Computed values

[r2SCAN+D3(BJ)] elemental sulfur (#154): lattice constant a = 7.540 angstrom, c-axis lattice parameter = 4.357 angstrom, density = 2.233 g/cm3, mean nearest-neighbour (NN) spacing = 2.056 angstrom [expt.: S (octahedral (orthorhombic), Fddd): density 2.07 g/cm³ (273 K)]
[PBEsol] CoCu2Ni2 (#166), ε_biax = -1% in the (0001) plane: volume = 11 Å3/atom